Simulation summary

compound, space group, case, functional, remark, result
amorphous In-Ga-Zn oxide (In:Ga:Zn = 10:1:1), -, "O atom (bonded to 2 In and 1 Ga; 3.08 Å from the defect) at an O vacancy with one H 2.7 Å away (charge -1; as H on metal; the missing O was bonded to 3 In; the metals nearest to the vacant site are Ga at 1.6 Å, In at 2.1 Å, In at 2.1 Å, In at 2.2 Å and In at 3.9 Å)", r²SCAN, "not checked against measurements; a learned potential made the glass; it may ionize in a larger cell; metals trap two of the electrons, and in HSE06 such forms are almost never as stable as charge +1; without the cell's charged background, about 0.2 eV higher per unit of positive charge; with the core hole its sign may differ", initial-state O 1s binding-energy shift (relative to its element's mean in the defect-free film) 0.42 eV; initial-state O 1s binding-energy shift (relative to the same atom without the defect) 0.17 eV
reaction Rh(EtCp)(cod)* → Rh(cod)* + (EtCp)* on Rh(211) precovered with 7.9 O per nm², -, "1.78 nm² cell, cod: 1,5-cyclooctadiene", r²SCAN+rVV10//rev-vdW-DF2, the same calculation in rev-vdW-DF2 missed its lab check on clean surfaces' barriers; any barrier to entering the layer is left out; the slab's lower magnetic state isn't used, energy of the transition state relative to the gas-phase reactant -0.92 eV
SiO₂ on the Si₃N₄ substrate, -, added Se atom (bonded to 1 N at 1.93 Å and 2 Si at 2.34 to 2.72 Å; 5.3 Å into the amorphous Si3N4 from the interface) at an N dangling bond (backed by two Si) with Se in place of the N (charge +2; 5.3 Å into the amorphous Si3N4 from the interface) in a stack, r²SCAN ΔSCF on HSE06 geometries, atoms' shifts narrowly missed their lab check; one small model of the interface; a final state kept from drawing electrons into an empty level, "difference of the Se 3d binding energy from that of gaseous H2Se (the solid's counted from the valence band maximum of amorphous Si3N4, and the gas's from the vacuum level) -6.32 eV"
Ti–N bond-breaking reaction of TiF₃-NH₂ (a cluster representing an oxidized titanium nitride surface) with F⁻ in water, -, "pathway with the entering group first bound to the metal, at 1 M etchant with 3 more explicit waters", ωB97M-V/C-PCM//B3LYP-D4, "this method missed its lab check; the change with temperature is unreliable; the metal has fewer neighbors than in many solids, so may react far more easily than its film; the metal may hold too few waters; ωB97M-V's barriers on metals are below measured ones", "log10 of the Eyring rate per bond in s⁻¹ (80 °C, 1 mol/L of etchant) 6.4"
bare rutile TiO₂(110), -, "ordered monolayer of the carboxylic acid C5H10O2 (R-COOH → RCOO* + H*, R = butyl, H* on a surface anion), grafting density 2.61 molecules/nm², 1 per simulation cell", rev-vdW-DF2, this kind of calculation missed its lab check; sensitive to the slab's thickness; such tilts were far too large, tilt of the tails from the surface normal 85 degrees
gallium phosphide (GaP), -, "pair made of interstitial hydrogen and cadmium on the gallium site, defect charge of 0", r²SCAN, -, Bader charge of P (one atom 2.4 Å from the defect's centre) -0.06 e; Bader charge of P (mean over 3 atoms 2.7 Å from the defect's centre) -0.81 e; Bader charge of Ga (mean over 3 atoms 3.7 Å from the defect's centre) 0.80 e; Bader charge of Ga (mean over 5 atoms 3.9 Å from the defect's centre) 0.80 e; Bader charge of Ga (mean over 3 atoms 4.2 Å from the defect's centre) 0.79 e
"CH₃C(CH₂)NH₂* → CH₂C(CH₂)NH₂* + H* on η2-CuAl(001) (Al/Cu-terminated, axis convention b < c < a)", -, -, rev-vdW-DF2, -, C-H distance in the transition state (breaking bond) 1.55 Å; magnitude of the transition state's imaginary frequency (rigid slab) 982 cm-1; net Bader charge on the adsorbate in the transition state -0.83 e; zero-point correction to the forward barrier -0.16 eV
m-ZrO₂, -, "pair made of nitrogen on the oxygen site and aluminum on the zirconium site, charge -1, spin 1/2, on the O site with 3 Zr at a mean 2.09 Å, about C1 symmetry, nucleus: O with 3 Zr at 2.04 to 2.17 Å, 2.98 Å from the atom with the most spin", DD-PBE0 on HSE06 geometries, this charge is never the stable one, isotropic ¹⁷O hyperfine coupling a -4.77 MHz; axial ¹⁷O hyperfine coupling b (A∥ = a + 2b) -3.61 MHz; quadrupole coupling eQVzz/h of ¹⁷O -0.57 MHz; net spin on the atom (in its Voronoi cell) 0.022 electrons
otherwise Cl-terminated Ge(001)-2×1, -, "band of the antisymmetric Si-H stretch of SiH3 bonded to Ge (2 modes per cell) at the reacting site after the step SiH4(g) → SiH3* + H* (at the two atoms of one dimer (bare Ge and bare Ge)), 2.6 nm² supercell", r²SCAN+rVV10, the product may have lower forms, harmonic wavenumber (intensity-weighted mean) 2256 cm-1; anharmonic wavenumber (Morse estimate) 2180 cm-1; harmonic wavenumber with D in place of H 1631 cm-1
amorphous gallium zinc oxide (Ga:Zn = 1:2 in atomic ratio) with interstitial oxygen, -, site-averaged value, HSE06 (relaxed in HSE06) + transition-state theory with r²SCAN prefactors, a learned potential made the glass; not checked against measurements; it may sooner change its charge at most sites; a lower hop is often missed, "log10 of the lowest-barrier hop's rate per second (charge 0, the O-O bond passes to another pair of O, at 100 °C) -7.0; log10 of the lowest-barrier hop's rate per second (charge 0, the O-O bond passes to another pair of O, at 250 °C) -1.2; log10 of the lowest-barrier hop's rate per second (charge 0, the O-O bond passes to another pair of O, at 400 °C) 2.0"
Cd substituting for Ti at the (11-21)[1-100] symmetric tilt grain boundary in hcp Ti, -, "one Cd atom per 0.25 nm² of GB area, tension normal to the GB at 0 K, lateral lattice parameters fixed, 36-site bicrystal, minimum width 5.1 Å, GB spacing 13 Å, strain relative to the length of the clean bicrystal", r²SCAN, "a lower structure of the boundary may exist; the cell's two boundaries interact; the boundary hardly binds this guest, so it's unlikely to reach this coverage", "distance between the Ti-Ti neighbours that the load stretches most (at 0% strain) 3.00 Å; radius of the largest void, to the nearest nucleus (at 0% strain) 2.0 Å"
fcc Cu(111) junction with an O areal density of 15.1 × 10¹⁸ m⁻² between the two Cu leads, -, "written bottom/top, close-packed rows ∥, the two leads aligned with each other", r²SCAN, an idealized interface, mean Bader charge of the interlayer's O atoms -1.10 e; shortest O-Cu distance 1.82 Å
near-interface H interstitial in the h-BN/ML WSe₂ heterostructure, -, "0.5 Å into the monolayer WSe2 from interface 2, bonded to 1 N at charge +1, bonded to 1 B at charge -1, Fermi level at the VBM of monolayer WSe2, against H2 molecules", HSE06+D3(BJ), one site in one model; includes a wider rearrangement of the stack; not checked against measurements, formation energy (charge 0) 1.97 eV
anatase TiO2 with 1 Al for Ti and 1 V for Ti in 16 formula units, -, "lowest arrangement found, stress-free, space group Pm, the ideal anatase cell's axes a ≤ b", PBEsol on r²SCAN+rVV10 geometries, not checked against measurements, mean Born effective charge of Ti along a 6.50 e; mean Born effective charge of Ti along b 6.39 e; mean Born effective charge of Ti along c 5.67 e; mean Born effective charge of Al along a 4.39 e; mean Born effective charge of Al along b 3.66 e; mean Born effective charge of Al along c 3.38 e
gaseous (SiMe2OMe)2O, -, "name: 1,3-dimethoxytetramethyldisiloxane", binary-encounter-Bethe (BEB) theory on G0W0 levels//ωB97X-D3(BJ), not checked against measurements, "electron-impact ionization rate coefficient (Maxwellian electrons, kT = 2 eV) 4.5e-16 m³/s; electron-impact ionization rate coefficient (Maxwellian electrons, kT = 3 eV) 4.4e-15 m³/s; electron-impact ionization rate coefficient (Maxwellian electrons, kT = 5 eV) 3.3e-14 m³/s; electron-impact ionization rate coefficient (Maxwellian electrons, kT = 10 eV) 1.9e-13 m³/s"
a single Bi adatom at an A step (with a square microfacet) of Pt(111), -, -, transition-state theory on PBEsol, "the same calculation in r2SCAN+rVV10 missed its lab check on barriers; the prefactor is assumed, and may be tenfold off", rate per path of descending the step by exchange (25 °C) 9.7 s⁻¹; rate per path of descending the step by exchange (100 °C) 1800 s⁻¹; rate per path of descending the step by exchange (250 °C) 650000 s⁻¹; rate per path of descending the step by exchange (400 °C) 1.7e+07 s⁻¹
HfZrO4, Pc, "C on O's site next to La on Hf's site, polar orthorhombic phase, Hf and Zr in alternate (001) planes, charge 0, spin 1/2, on the O site with 2 Hf and 2 Zr at a mean 2.19 Å, about C1 symmetry, nucleus: Zr with 6 O at 2.05 to 2.18 Å and 1 C at 2.59 Å, 2.59 Å from the atom with the most spin", HSE, this charge is never the stable one; the isotropic part lacks core polarization, axial ⁹¹Zr hyperfine coupling b (A∥ = a + 2b) -8.87 MHz
gallium nitride (GaN), -, "nickel on the gallium site, charge state -1, 2 unpaired electrons, free-carrier scattering neglected, defect concentration 1 × 10²⁰ cm⁻³, directionally averaged", HSE06 (partly with r²SCAN force constants) + T-matrix and Boltzmann transport, "the same calculation in r2SCAN missed its lab check on dopants that give free carriers; the defect's scattering is probably a little low; leaves out scattering by the defect's spin or reorientation; from a small supercell, whose images affect the defect strongly", lattice thermal conductivity at 300 K (free paths limited by boundaries to 20 nm) 18.2 W/(m K); lattice thermal conductivity at 300 K (free paths limited by boundaries to 100 nm) 42.6 W/(m K); lattice thermal conductivity at 300 K (free paths limited by boundaries to 1000 nm) 79.3 W/(m K)
clean Al(111), -, "surface Al atom (bonded to 7 Al, and to C of the adsorbate; 0.4 Å above the adsorbate-free surface's top heavy atom; one of 2 alike) beside intact adsorbed C2H4, θ = 0.91 nm⁻²", PBEsol ΔSCF on r²SCAN+rVV10 geometries, "its lab check passed, but had no case like this", "core-level Al 2p3/2 binding energy (from the Fermi level, calibrated to one measured line) 72.53 eV; core-level Al 2p3/2 binding-energy shift (relative to the substrate's own line) -0.11 eV"
monoclinic HfO2, P21/c, "Os on Hf's site, charge +1, spin 3/2, about C1 symmetry, nucleus: O with 1 Os at 2.05 Å and 3 Hf at 2.18 to 2.33 Å, 2.05 Å from the atom with the most spin", r²SCAN on HSE06 geometries, in a test radical the isotropic part was over 25% off the all-electron value, isotropic ¹⁷O hyperfine coupling a -6.58 MHz; axial ¹⁷O hyperfine coupling b (A∥ = a + 2b) 2.69 MHz
amorphous phase of In-Ga-Zn-O with 2:1:3 cation stoichiometry, -, "Zn atom (bonded to 4 O; 2.90 Å from the defect) at interstitial H (charge +1; as a hydroxyl; nearest metals Zn at 2.4 Å, In at 2.7 Å, In at 2.7 Å, Zn at 2.9 Å and Zn at 3.0 Å)", r²SCAN, "not checked against measurements; a learned potential made the glass; without the cell's charged background, about 0.2 eV higher per unit of positive charge; with the core hole its sign may differ", initial-state Zn 1s binding-energy shift (relative to its element's mean in the defect-free film) -0.03 eV; initial-state Zn 1s binding-energy shift (relative to the same atom without the defect) 0.12 eV
the reaction N2* → 2 N* on Al/Cu-terminated θ-CuAl2(101), -, -, RPBE//rev-vdW-DF2, not checked against measurements; the surface itself rearranges, reaction energy (each species adsorbed separately) -1.37 eV
"InGaZnO₄ (amorphous, clean surface)", -, "etch step (*Br)(*OH)GaBr2 → the surface without it + GaBr3(g) (GaBr3 leaving; once the site has reacted with 3 HBr), Ga site with initial bond lengths Ga-O 1.93 Å and Ga-Br 2.28, 2.28, 2.39 Å, breaking the 1.93 Å bond, 1.16 nm² cell", RPBE//r²SCAN+rVV10, not checked against measurements; it's only for a move to another site; one patch of a glass that a learned potential made, "reaction energy (to the adsorbed products, before desorption) -0.03 eV"
zinc telluride (ZnTe), -, "tellurium vacancies, defects of charge +2 at 1×10²⁰ cm⁻³, 300 K, single-mode relaxation time approximation, no scattering by free electrons or holes", r²SCAN + T-matrix and Boltzmann transport, this method missed its lab check on dopants that give free carriers; the defect's scattering is probably a little low; a lower structure may have been missed; this charge state may not be the stable one, phonon frequency (below which 50% of the heat is carried) 0.86 THz; phonon mean free path (below which 50% of the heat is carried) 140 nm
(001)-oriented polar orthorhombic Hf₀.₅Zr₀.₅O₂ (space group Pca2_1) between short-circuited oxygen-terminated RuO₂(100) electrodes, -, "8 cation planes thick, ordered alloy, rutile RuO2 strained to fit the film, abrupt single-domain model, polarization counted from cubic fluorite, with 1/2 O added for each outermost cation at its top interface, polarized away from the top interface, planes counted from the interface that the polarization points away from", r²SCAN+rVV10, not checked against measurements; the film became distorted at an interface, density of states at the Fermi level in cation plane 1 0.055 per eV per cation; density of states at the Fermi level in cation plane 2 0.0037 per eV per cation; density of states at the Fermi level in cation plane 3 0.00047 per eV per cation; density of states at the Fermi level in cation plane 4 4.4e-05 per eV per cation; density of states at the Fermi level in cation plane 5 2e-05 per eV per cation; density of states at the Fermi level in cation plane 6 0.00017 per eV per cation
isolated Bi adatom on the bare AlN(101̄0) surface, -, -, transition-state theory on HSE06//r²SCAN+rVV10 with r²SCAN+rVV10's prefactor, the same calculation in r2SCAN+rVV10 missed its lab check on barriers; assumes that the spin changes freely along the path, rate per path of hopping in the second easiest direction (25 °C) 2.5e-11 s⁻¹; rate per path of hopping in the second easiest direction (100 °C) 1.4e-06 s⁻¹; rate per path of hopping in the second easiest direction (250 °C) 0.34 s⁻¹; rate per path of hopping in the second easiest direction (400 °C) 340 s⁻¹
bare TiN(100), -, "N atom (bonded to 2 C and Si, and to Ti of the surface) of intact adsorbed SiH3(NMe2), coverage 0.86 per nm²", RPBE ΔSCF on r²SCAN+rVV10 geometries, not checked against measurements; the hole is probably overscreened in this small cell, "core-level N 1s binding-energy shift (relative to N bonded to 2 C and Si in gaseous SiH3(NMe2), after adding the adsorbate-free surface's work function) -1.92 eV"
reaction Hf(CH2)(CH3)Cp2* → Hf(CH3)Cp2* + CH2* on Si-terminated HfSi(210) (axes b < c < a), -, -, rev-vdW-DF2, this method puts whole depositions too far uphill, reaction energy (each species adsorbed separately) -0.09 eV
(2×2)-O_fcc/Ir(111) at θ_O = 0.25, -, "Sn atom (bonded to 4 Cl, and to Ir of the surface) of intact adsorbed SnCl4, θ = 0.98 nm⁻²", RPBE ΔSCF on r²SCAN+rVV10 geometries, "not checked against measurements; at best metastable, as a reacted form is lower", "core-level Sn 3d5/2 binding-energy shift (relative to Sn bonded to 4 Cl in gaseous SnCl4, after adding the adsorbate-free surface's work function) -3.50 eV"
vacuum-separated ZrO₂ (001) slab containing 6 cation layers and constructed from the monoclinic structure (space group P21/c), -, "unterminated 2×1 slab cell, 54 Å², 1 Ti replacing Zr, dopants in the middle of the slab", LDA on r²SCAN+rVV10 geometries, not checked against measurements, solution energy (taking up rutile TiO2 and giving off monoclinic ZrO2) 0.338 eV per Ti; magnitude of the change on doping in the vacuum-level step 0.04 eV
MoCl₅ on NH-precovered Mo(321) (10.8 NH/nm²), -, 1.11 nm² surface supercell, RPBE//rev-vdW-DF2, "the same calculation in rev-vdW-DF2 missed its lab check on clean surfaces; the layer rearranges into a higher form than its reference, and a lower one may exist", adsorption energy (negative if bound) -1.29 eV
V_O defect in the interface region of a-La₂O₃ on a-SiO₂, -, "distance to interface 2 = 4.6 Å, in a-SiO₂, Si coordination number 2", HISS, one site in one model; shallow levels aren't counted; the defect moves or rebonds away from this site, stable charge with the Fermi level at the VBM of amorphous La2O3 2 e; stable charge with the Fermi level at the CBM of amorphous La2O3 -2 e